elemental silicon, defect pair of substitutional tellurium and substitutional tellurium (TeSi–TeSi), most favourable atomic arrangement for each defect charge by HSE06 → transition level above the valence band top at a hydrostatic volume change of -1.5% (+1/0) 1.034 eV, transition level above the valence band top at a hydrostatic volume change of +1.5% (+1/0) 1.075 eV, transition level above the valence band top at -2% biaxial strain in the (001) plane in the most favourable orientation (+1/0) 0.877 eV, transition level above the valence band top at -1% strain under uniaxial stress along [110] in the most favourable orientation (+1/0) 0.975 eV, transition level above the valence band top at +1% strain under uniaxial stress along [110] in the most favourable orientation (+1/0) 1.031 eV
low quartz (silicon(IV) oxide), defect pair of oxygen-site nitrogen and silicon-site zirconium (NO–ZrSi), most favourable atomic arrangement for each defect charge by HSE06 (remark: the supercell may bias an open shell's anisotropy; depends on the cell's size; not checked against measurements) → transition level above the valence band top at a hydrostatic volume change of -1.5% (+2/+1) 1.529 eV, transition level above the valence band top at a hydrostatic volume change of +1.5% (+2/+1) 1.462 eV, transition level above the valence band top at -2% biaxial strain in the (001) plane (+2/+1) 1.588 eV, transition level above the valence band top at +2% biaxial strain in the (001) plane (+2/+1) 1.388 eV, transition level above the valence band top at -1% strain under uniaxial stress along [100] in the most favourable orientation (+2/+1) 1.528 eV, transition level above the valence band top at +1% strain under uniaxial stress along [100] in the most favourable orientation (+2/+1) 1.474 eV
4H-carborundum, defect pair of carbon-site fluorine and silicon-site magnesium (FC–MgSi), most favourable atomic arrangement for each defect charge by HSE06 (remark: its two charges lie on unlike sites or axes; not checked against measurements) → transition level above the valence band top at a hydrostatic volume change of -1.5% (+1/-1) 1.917 eV, transition level above the valence band top at a hydrostatic volume change of +1.5% (+1/-1) 1.891 eV, transition level above the valence band top at -2% biaxial strain in the (001) plane (+1/-1) 1.674 eV, transition level above the valence band top at +2% biaxial strain in the (001) plane (+1/-1) 1.925 eV, transition level above the valence band top at -1% strain under uniaxial stress along [100] in the most favourable orientation (+1/-1) 1.778 eV, transition level above the valence band top at +1% strain under uniaxial stress along [100] in the most favourable orientation (+1/-1) 1.891 eV
aluminium nitride, defect pair of aluminum-site magnesium and aluminum-site zinc (MgAl–ZnAl), most favourable atomic arrangement for each defect charge by HSE06 (remark: the spin is unsure; not checked against measurements) → transition level above the valence band top at a hydrostatic volume change of -1.5% (+1/0) 0.155 eV, transition level above the valence band top at a hydrostatic volume change of +1.5% (+1/0) 0.177 eV, transition level above the valence band top at -2% biaxial strain in the (001) plane (+1/0) 0.293 eV, transition level above the valence band top at +2% biaxial strain in the (001) plane (+1/0) 0.072 eV, transition level above the valence band top at -1% strain under uniaxial stress along [100] in the most favourable orientation (+1/0) 0.195 eV, transition level above the valence band top at +1% strain under uniaxial stress along [100] in the most favourable orientation (+1/0) 0.135 eV
germanium, substitutional silver (AgGe), most favourable atomic arrangement for each defect charge by HSE06 (remark: the spin is unsure; a charge isn't stable at this strain) → transition level above the valence band top at a hydrostatic volume change of -1.5% (+1/0) -0.015 eV, transition level above the valence band top at a hydrostatic volume change of +1.5% (+1/0) -0.031 eV, transition level above the valence band top at -2% biaxial strain in the (001) plane in the most favourable orientation (+1/0) 0.212 eV, transition level above the valence band top at +2% biaxial strain in the (001) plane in the most favourable orientation (+1/0) -0.076 eV, transition level above the valence band top at -1% strain under uniaxial stress along [110] in the most favourable orientation (+1/0) -0.015 eV, transition level above the valence band top at +1% strain under uniaxial stress along [110] in the most favourable orientation (+1/0) -0.015 eV